Within r2SCAN meta-GGA, missing O atom near the interface of an Al2O3 film on Al0.25Ga0.75N(0001) (1.1 Å into the amorphous Al2O3 from interface 2, the N face, (000-1), of Al0.25Ga0.75N against Al2O3, total charge +1, reaction: H in the O vacancy → the vacancy + H on a nearby anion) (remark: one path at one site in one model; not checked against measurements) is found to have a forward activation energy of 2.19 eV. An In atom (neighbours O at 2.07, 2.13, 2.20 and 2.41 Å; nearest metal In at 3.06 Å; 1.82 Å from the defect) with the most spin in its sphere at an O vacancy (charge +1; the missing O was bonded to 3 In and 1 Zn; nearest metals In at 1.8 Å, In at 2.2 Å, Zn at 2.2 Å, In at 2.8 Å and In at 3.6 Å) in amorphous In-Zn mixed oxide with a molar In-to-Zn ratio of 2:1 was studied in r2SCAN meta-GGA (remark: a learned potential made the glass; it may ionize in a larger cell; this form is never the stable one in HSE06), where its site-projected s spin magnetisation (PAW sphere) equals 0.115 electrons, its p component of the local spin magnetization in the PAW sphere equals 0.059 electrons and its d spin density integrated over the atom's PAW sphere equals 0.005 electrons. The reaction Ru(EtCp)2 → C14H17Ru* + H* (by C-H scission; Ru(EtCp)2 = bis(ethylcyclopentadienyl)ruthenium) at a full inhibitor layer of pentanenitrile (bound by BuCN → C5H8N* + ½ H2; 2.5 per nm²) on clean Ru(0001) (1.57 nm² cell, gas at 10 Pa) was studied in transition-state theory on optB88-vdW//r²SCAN+rVV10 (remark: not checked against measurements; an unconfirmed saddle; with estimated vibrations), where its Arrhenius activation energy referenced to the adsorbed state at 250 °C equals 0.75 eV, its log10 of the forward rate constant from the adsorbed state (s⁻¹) at 250 °C equals 5.6, its log10 of the back-reaction rate constant in s⁻¹ at 250 °C equals 10.3 and its base-10 logarithm of the reactive sticking coefficient, 250 °C equals -3.5. Within r2SCAN meta-GGA, interstitial H in a non-crystalline In-Ga-Zn mixed oxide (In:Ga:Zn = 5:1:3 by moles of metal) (charge -1, as a hydroxyl whose O is bonded to In at 2.20 Å, In at 2.21 Å, Zn at 2.38 Å, with the next O 2.15 Å from H) (remark: a learned potential made the glass; this method's wavenumbers just missed their lab check) is found to have a harmonic vibrational frequency of the O-H stretch of 3741 cm^-1, a d(O–H) of 0.965 Å and a net atomic charge of H from Bader analysis of 0.56 e. hydroxylated m-HfO2(-111) with singly coordinated and bridging OH at 2.3 and 2.3 per nm² respectively, after HCl adsorption of 4.6 per nm² (1.31 nm² cell) was studied in HSE06//r²SCAN+rVV10, where its slab VBM vs. vacuum equals -8.43 eV and its E_CBM − E_vac of the slab equals -2.96 eV. Within B2GP-PLYP-D3(BJ)//ωB97X-D3(BJ), gaseous TeBr2 (name: tellurium dibromide) (remark: not checked against measurements) is found to have a vertical IE of 8.51 eV, an AIE of 8.50 eV, a vertical electron affinity (VEA) of 1.08 eV, an adiabatic electron affinity (EA_a) of 2.72 eV and an anion VDE of 3.57 eV. Within PBE0-D3(BJ)/SMD//B3LYP-D4, H3PO4-mediated Si–O bond scission in the SiO2 model cluster Si(OSiH3)3-OSiH3 in water (3 further explicit waters, etchant at 1 mol/L, associative path) (remark: this method missed its lab check) is found to have an effective activation Gibbs energy at 25 °C (maximum rise above the lowest preceding minimum, reactants included) of 77.6 kJ/mol and a log10 k (Eyring, per bond, k in s⁻¹, 25 °C, 1 M etchant) of -0.8. An Al atom (bonded to 4 O at 1.75 to 1.81 Å; 4.8 Å into the amorphous Al2O3 from the interface) in a stack of amorphous Al2O3 on amorphous SiO2 was studied in HSE06 ΔSCF (remark: atoms' shifts narrowly missed their lab check; one small model of the interface; the frozen core made Al's shifts 12% off in test molecules), where its Al 2p binding energy shift relative to the average inside the amorphous Al2O3 equals 0.33 eV.